Calculated properties

N_O near the a-Al2O3/a-InGaZn4O7 interface, 6.4 Å into the amorphous InGaZn4O7 from interface 1, at a site bonded to 1 Ga + 1 In + 2 Zn by DFT-r2SCAN (remark: one site in one model; the glass itself may hold the carrier; includes a wider rearrangement of the stack; the same calculation in HSE06 missed its lab check) → defect level (+2/+1) above E_V of a-InGaZn4O7 0.59 eV, defect level (+1/-1) above E_V of a-InGaZn4O7 0.54 eV
interstitial Cl near the interface of amorphous HfO2 on amorphous InGaZn4O7, 3.2 Å into the amorphous InGaZn4O7 from interface 2, bonded to 3 Hf + 1 In + 1 Zn at charge +3, bonded to 2 Zn at charge -1 by DFT-r2SCAN (remark: one site in one model; one charge is only metastable; the glass itself may hold the carrier; includes a wider rearrangement of the stack; involves a charge at which the stack's own anions bond to each other; not converged with the cell's size; its depth differs with its charge; the same calculation in HSE06 missed its lab check) → defect level (+2/+1) above E_V of a-InGaZn4O7 -0.14 eV